DFT results

Hf$_{0.75}$Ti$_{2.25}$Ni$_{20}$B$_6$ (Fm$\bar{3}$m, #225), randomly mixed alloy / DFT-r2SCAN / mixing enthalpy 0.8 meV/atom / enthalpic interaction parameter 0.039 eV per shared site / mass density 8.58 g/cm³ / deviation from Vegard's law, (V − V$_{Vegard}$)/V$_{Vegard}$ 0.0 %